Simulation summary

CsCuZnSe₂ (space group Cmme, no. 67) | r2SCAN with spin–orbit coupling | SOC-induced valence-band spin splitting: 0.00 meV | linear spin-splitting coefficient for holes: 0.00 eV Å | spin-splitting energy ΔE (CB): 0.00 meV | spin-splitting parameter α of the conduction band: 0.00 eV Å
Rb₃TlTe₄ (space group Immm, no. 71) | r2SCAN with spin–orbit coupling | SOC-induced valence-band spin splitting: 0.00 meV | linear spin-splitting coefficient for holes: 0.00 eV Å | spin-splitting energy ΔE (CB): 0.00 meV | spin-splitting parameter α of the conduction band: 0.00 eV Å
In₃SbS₆ (space group P2₁/m, no. 11) | r2SCAN with spin–orbit coupling | SOC-induced valence-band spin splitting: 0.00 meV | linear spin-splitting coefficient for holes: 0.00 eV Å | spin-splitting energy ΔE (CB): 0.00 meV | spin-splitting parameter α of the conduction band: 0.00 eV Å
CuCdAlTe₃ (space group Cm, no. 8) | r2SCAN with spin–orbit coupling | SOC-induced valence-band spin splitting: 1 meV | linear spin-splitting coefficient for holes: 0.09 eV Å | spin-splitting energy ΔE (CB): 1 meV | spin-splitting parameter α of the conduction band: 0.11 eV Å
Rb2NaLuI6 (space group Fm-3m) | r2SCAN with spin–orbit coupling | SOC-induced valence-band spin splitting: 0.00 meV | linear spin-splitting coefficient for holes: 0.00 eV Å | spin-splitting energy ΔE (CB): 0.00 meV | spin-splitting parameter α of the conduction band: 0.00 eV Å
CsK₂SbS₄ (space group I4̄2m, no. 121) | r2SCAN with spin–orbit coupling | SOC-induced valence-band spin splitting: 0.00 meV | spin-splitting energy ΔE (CB): 0.00 meV
Li2B2Se5 (space group C2/c) | r2SCAN with spin–orbit coupling | SOC-induced valence-band spin splitting: 0.00 meV | linear spin-splitting coefficient for holes: 0.00 eV Å | spin-splitting energy ΔE (CB): 0.00 meV | spin-splitting parameter α of the conduction band: 0.00 eV Å
Se₂F (space group P1, no. 1) | r2SCAN with spin–orbit coupling | SOC-induced valence-band spin splitting: 8 meV | linear spin-splitting coefficient for holes: 0.24 eV Å | spin-splitting energy ΔE (CB): 40 meV